[r²SCAN] orthorhombic Rb₄Cu₃FeF₁₂ [Amm2, no. 38]: largest local spin magnetic moment μ_spin = 4.260 μB
[PBE] monoclinic ordered W₀.₅Mo₀.₅N [Cc, no. 9]: electronic density of states near the Fermi level (within about 0.4 eV) = 0.351 states/eV per atom